We ran r²SCAN on MnTe4 (P4/mcc) (remark: not the ground state; doubtful: it relaxed to a cell whose proportions differ from the given one's by over 8%) and found that its C44 is -1.56 GPa, its highest Γ-point phonon frequency of the simulation cell is 157.4 cm^-1 and its highest spin magnetic moment among all atomic sites is 4.386 Bohr magnetons.

We ran GGA-PBEsol on FeCoSb4(110) (P2/m) (11.2 Å thick layer) and found that its magnetic moment is 0.08 μ_B/atom.

When a (10-10)-cut slab of PbSnS2 (approx. thickness: 8 Å, orientation: {211} (parent cubic basis), substitution: Zn for outermost Pb) is calculated with N12-SX, the electron affinity is 3.84 eV.

When a neutral Pt vacancy (4-fold site) in Ba2Pt3AuGa4 (P-4m2) (30-atom cell) is calculated with r²SCAN, the average outward displacement of the defect's nearest neighbors is 0.124 Å and the max. displacement of host atoms is 0.204 Å.

When the (110) surface of Ta8Ru (I4/mmm) (20.7 Å film) is calculated with DFT-LDA, the workfunction is 4.55 eV.

When the (010) surface of KO3I (P21/m) (12.7 Å film) is calculated with HSE06@PBE, the VBM depth below vacuum is 7.04 eV.

We ran r²SCAN on the (001) surface of SrGeSe3 (C2/m) (18.8 Å film) and found that its electron affinity is 3.45 eV.

When Mg substituting for In in InSnSb (P63mc) (12.5% Mg) is calculated with r2SCAN+SOC, the DOS within ~0.4 eV of EF is 0.342 states/eV per atom.

We ran AM05 on RhAsSe (P213) and found that its volume is 17.6 Å³ per atom.

When the (010) surface of In2PSb (Cm) (10.9 Å film) is calculated with r²SCAN, the calculated band gap is 1.12 eV.

We ran BEEF-vdW on CdGaBiTe (R3m) and found that its DOS within ~0.4 eV of EF is 0.076 states/eV per atom.

We ran r2SCAN+SOC on VRu2Zn(110) (Fm-3m) (8.4 Å thick layer) (remark: doubtful: it includes the strain energy of another functional's geometry) and found that its surface energy γ is 2.42 J/m2.